{"compound": "Sc-Mn compound ScMn2", "space_group": "Fd-3m", "method": "r²SCAN", "G [GPa]": 55.6, "Young's modulus E [GPa]": 129, "Poisson ratio": 0.16, "volumetric mass density [g/cm^3]": 4.94, "B [GPa]": 62.5, "elastic anisotropy (universal index)": 0.05}
{"compound": "ScNbO4", "space_group": "C2/m", "method": "r²SCAN", "G [GPa]": 54.3, "Young's modulus E [GPa]": 147, "Poisson ratio": 0.35, "volumetric mass density [g/cm^3]": 4.08, "B [GPa]": 166, "elastic anisotropy (universal index)": 1.3}